First-principles data

P substituting for Co at the coincidence interface of Si-terminated CoSi2(111) with Ti(0001), A = 0.86 nm² per solute, coincidence lattice of 7:12 surface meshes, azimuthal rotation 10.9°, Ti strained by -2.2% and -2.2% by GGA-PBEsol (remark: the same calculation in r2SCAN missed its lab check; an idealized interface, with no sites tried inside the Ti; the partner has distorted; the fracture surfaces are metastable; the interface was relaxed in a higher electronic state; the conductor would break within itself first) => Rice-Wang change in work of separation per solute atom, solute on the Ti fracture surface (negative if embrittling) -1.68 eV
interfacial Co in the Cu(111)/bcc-Ta(110) coincidence-lattice supercell, A = 0.78 nm² per solute, coincidence lattice of 14:10 surface meshes, azimuthal rotation 10.2°, Ta strained by 3.1% and -2.7% by GGA-PBEsol (remark: the same calculation in r2SCAN missed its lab check; an idealized interface, with no sites tried inside the Ta; the conductor would break within itself first) => Rice-Wang change in work of separation per solute atom, solute on the Ta fracture surface (negative if embrittling) 0.19 eV
interstitial N at the coincidence interface of Al3Sc(111) with Ta-terminated WC-type TaN(0001), one solute atom per 0.87 nm², matched at 1:4 surface cells, rotated by 0°, TaN strained by -1.6% and -1.6% by GGA-PBEsol (remark: the same calculation in r2SCAN missed its lab check; an idealized interface, with no sites tried inside the TaN; the conductor would break within itself first) => Rice-Wang embrittlement energy per solute atom, signed negative for embrittlers and positive for cohesion enhancers, solute ending up on the Al3Sc fracture surface 0.02 eV
interstitial C at the coincidence interface of Al-terminated θ-CuAl2(001) with Ti(0001), A = 1.08 nm² per solute, coincidence lattice of 3:15 surface meshes, azimuthal rotation 15°, Ti strained by 0.1% and -3.6% by RPBE (remark: the same calculation in r2SCAN missed its lab check; an idealized interface, with no sites tried inside the Ti; the partner has distorted; the interface was relaxed in a higher electronic state; the conductor would break within itself first) => Rice-Wang embrittlement energy per solute atom, signed negative for embrittlers and positive for cohesion enhancers, solute ending up on the CuAl2 fracture surface 2.22 eV
Zr at the Σ17 (530)[001] symmetric tilt boundary in bcc Mo, area per solute atom of 0.87 nm² by RPBE (remark: only its sign in r2SCAN was checked against measurements) => Rice-Wang strengthening energy per solute atom (positive = strengthening, negative = embrittling), solute in its most stable site on either fracture surface -0.48 eV
interfacial C at coincident Mo(110)/Ru(0001), A = 1.05 nm² per solute, coincidence lattice of 15:16 surface meshes, azimuthal rotation 24.7°, Ru strained by 3% and 0.9% by RPBE (remark: the same calculation in r2SCAN missed its lab check; an idealized interface, with no sites tried inside the Ru) => Rice-Wang change in work of separation per solute atom, solute on the Mo fracture surface (negative if embrittling) -0.49 eV
Mo→Ni substitution (Mo in place of Ni) at the Σ3 (112)[1-10] symmetric tilt GB in CsCl-structure NiAl, area per solute atom of 0.80 nm² by r²SCAN (remark: not checked against measurements) => Rice-Wang change in work of separation per solute atom, solute left in its as-cleaved position (negative if embrittling) 0.47 eV, change in work of separation per unit area (solute left in its as-cleaved position) 0.09 J m-2, free surface segregation energy E_seg (bulk NiAl substitutional reference, solute not moved from its as-cleaved site, exothermic negative) 0.03 eV
RuAl(110) / TiN(111) (Ti-terminated) coincidence interface containing interstitial H, 1 solute per 1.64 nm², 13:21 surface unit cell match, twist angle 11.3°, TiN strain 1.7% and -1.2% by GGA-PBEsol (remark: the same calculation in r2SCAN missed its lab check; an idealized interface, with no sites tried inside the TiN; the conductor would break within itself first) => Rice-Wang embrittlement energy per solute atom, signed negative for embrittlers and positive for cohesion enhancers, solute ending up on the TiN fracture surface -0.97 eV
N at the coincidence interface of Mo(110) with N-terminated wurtzite AlN(000-1), 1 solute per 0.84 nm², 6:5 surface unit cell match, twist angle 19.5°, AlN strain 1.4% and -0.6% by r²SCAN (remark: this method missed its lab check; an idealized interface, with no sites tried inside the AlN) => Rice-Wang change in work of separation per solute atom, solute on the Mo fracture surface (negative if embrittling) -0.86 eV, ΔW_sep per unit area, solute staying with the Mo slab on separation -0.16 J m-2
S at the Σ7 (321)[-111] symmetric tilt grain boundary in fcc Cu, one solute atom per 0.96 nm² by GGA-PBEsol (remark: only its sign in r2SCAN was checked against measurements) => Rice-Wang change in work of separation per solute atom, solute left in its as-cleaved position (negative if embrittling) -1.35 eV
Ti at the Σ3 (111)[1-10] symmetric tilt grain boundary in bcc W, one solute atom per 0.70 nm² by RPBE (remark: only its sign in r2SCAN was checked against measurements) => Rice-Wang strengthening energy per solute atom (positive = strengthening, negative = embrittling), solute in its most stable site on either fracture surface -0.51 eV
Al substituting for Si at the coincidence interface of B20 CoSi(001) with Ti-terminated TiN(111), one solute atom per 1.15 nm², matched at 6:15 surface cells, rotated by 0°, TiN strained by 1.5% and -2.4% by GGA-PBEsol (remark: the same calculation in r2SCAN missed its lab check; an idealized interface, with no sites tried inside the TiN; the interface was relaxed in a higher electronic state; the conductor would break within itself first) => Rice-Wang embrittlement energy per solute atom, signed negative for embrittlers and positive for cohesion enhancers, solute ending up on the TiN fracture surface 2.75 eV